Al1 O3 Si1 (No. 162)
functional: HSE06
bulk modulus: 167 GPa

La2 O9 Si1 Ti2 (No. 12), Ce-on-La substitution (19-fold site), 1 in every 4 substituted
functional: mBEEF
remark: doubtful: it includes the strain energy of another functional's geometry
substitution energy: 0.51 eV

Gd7 I12 Ru1 (No. 148)
functional: r2SCAN
calculated widest gap near the Fermi level: 0.208 eV
calculated gap between filled and empty levels: 0.131 eV

As1 Hf4 P1 Sb2 (No. 164), neutral As-on-P antisite defect, 32-atom simulation cell, with respect to the elemental phases
functional: r2SCAN
formation energy: 0.68 eV

Ge1 Se4 Sn1 (101) surface (No. 112), 5.0 Å thick film
functional: HSE06
surface energy: 0.02 J/m²

K2B2S7 (P-1), Sr substituting for K, 1 in 8
functional: PET-OMat-S (machine-learned potential)
substitution energy: -0.91 eV

GaSe (P-6m2), Rh substituting for Ga (site 1 of 2), 1 in 16
functional: PBEsol
remark: doubtful: it includes the strain energy of another functional's geometry
substitution energy: 1.89 eV

Ni6 Sc2 Si1 (0001) surface (No. 164), 21.2 Å thick film
functional: PBEsol
surface energy: 1.82 J/m²